{"formula": "TaW5Mo3", "sg": "P-1, no. 2", "case": "neutral tungsten on the molybdenum site (site 4 of 4), simulation box of 36 atoms", "xc": "HSEsol", "electronic density of states near the Fermi level (within about 0.4 eV) [states/eV per atom]": 0.338}
{"formula": "LaPt4Ni", "sg": "P-31m, no. 162", "case": "iridium replacing platinum (6-fold site), 1/24 substitution", "xc": "SOGGA11", "remark": "doubtful: it includes the strain energy of another functional's geometry", "substitution energy E_sub [eV]": 0.7}
{"formula": "AgCu9", "sg": "Pmmm", "case": "(110) surface, 4.2 Å film", "xc": "hybrid DFT (HSE06)", "work function [eV]": 4.6}
{"formula": "C54-TiSi2", "case": "lithium replacing titanium, with 8.33% lithium", "xc": "hybrid DFT (HSE06)", "electronic density of states near the Fermi level (within about 0.4 eV) [states/eV per atom]": 0.295}